Computed values

Compound, Symmetry, Case, Functional, Result
GaAl3As2PBi, "Cm, No. 8", -, hybrid DFT (HSE06), Debye temperature ΘD from the average sound velocity 338.1 K
Pd4Au3, Immm, "(010) surface, 7.9 Å film", HISS, calculated energy gap 0.00 eV